- NiCu5Al6 [Cmmm], (010) surface, 6.2 Å film: DFT (PBEsol) surface energy σ 1.09 J m⁻²
- ZrZnInAl [Pmmm], Co_Zn, 1 out of 8: DFT-LDA (remark: doubtful: it includes the strain energy of another functional's geometry) substitution energy 0.80 eV
- TaV2C2 [R-3m], Zr_V, 1 out of 14: HSE12 N(E) within ~0.4 eV of EF 0.310 states/eV per atom
- cubic antiperovskite Ca3GeO [Pm-3m], Na substituting for Ca, 1 in 24: MS-PBEl (remark: doubtful: it includes the strain energy of another functional's geometry) substitution energy 0.81 eV
- Ba2CrNbO6 [Fm-3m], Sc_Cr, 1 out of 4: HSE06 hybrid DFT (remark: not the ground state) calculated largest gap near EF 3.578 eV, calculated E_gap (HOMO-LUMO) 3.578 eV, net magnetic moment of the simulation cell (spin only) 9 Bohr magnetons, maximum spin magnetic moment on a single atom 2.613 Bohr magnetons
- Ca2MgPd2 [Immm], (010) surface plane, thickness t = 11.7 Å: r2SCAN meta-GGA surface energy σ 1.02 J m⁻²
- Mg4NiO5 [C2/m], (100) surface, 8.6 Å film: vdW-DF2 maximum spin magnetic moment on a single atom 1.476 Bohr magnetons
- PtSeTe [P3m1], neutral V_Pt (site 3 of 5), relative to the pure elements, supercell of 45 atoms: r2SCAN meta-GGA (remark: doubtful: it includes the strain energy of another functional's geometry) E_form 2.14 eV